crystal; case; theory; remark; result
the reaction CH3C(CH2)OH* → CH3C(CH)OH* + H* on Ru(10-11); -; r²SCAN+rVV10//rev-vdW-DF2; not checked against measurements; energy change of the surface reaction, each species adsorbed on its own -0.52 eV
WCl2* dissociation to WCl* + Cl* at the (110) surface of tungsten; -; rev-vdW-DF2; this method puts whole depositions too far uphill; energy change of the surface reaction, each species adsorbed on its own 0.08 eV
*SiHF3 → *SiF3 + *H on the Ni/Si-terminated NiSi(111) facet; -; r²SCAN+rVV10//rev-vdW-DF2; not checked against measurements; energy change of the surface reaction, each species adsorbed on its own -1.34 eV
amorphous HfO2 with 6.7 OH/nm²; reaction OH* + benzotriazole → C6H4N3* + H2O, 1.19 nm² cell; optB88-vdW//r²SCAN+rVV10; "not checked against measurements; one patch of a glass that a learned potential made; other bonds change too"; "ΔE_rxn (separated reactants → adsorbed products) -1.17 eV; energy of the separated products relative to the separated reactants 0.65 eV; product desorption energy 1.82 eV"
CH4* dissociation to CH3* + H* at the (211) surface of rhodium; -; r²SCAN+rVV10//rev-vdW-DF2; "not checked against measurements; the slab's lower magnetic state isn't used"; energy change of the surface reaction, each species adsorbed on its own -0.37 eV
step from NH2* + O* to NH* + OH* on the C49-TiSi2(021) slab terminated by silicon (axes chosen so that b > c > a); -; optB88-vdW//rev-vdW-DF2; not checked against measurements; energy change of the surface reaction, each species adsorbed on its own 0.53 eV
reaction Mo(cyclo[C(CH2CH2)CHCHCHCH])(EtCp)* → Mo(EtCp)* + cyclo[C(CH2CH2)CHCHCHCH]* on Mo(110); -; rev-vdW-DF2; this method puts whole depositions too far uphill; energy change of the surface reaction, each species adsorbed on its own -0.11 eV
bare Si(100), with buckled dimers (p(2×2)); "etch step (*Si)2(*SiBr)SiBr → (*Si)2SiBr2 + *Si (Br moving from its neighbour; once the site has reacted with 1 Br2), 1.18 nm² cell"; r²SCAN+rVV10; "not checked against measurements; other bonds change too; the product isn't quite the equation's"; reaction energy 0.39 eV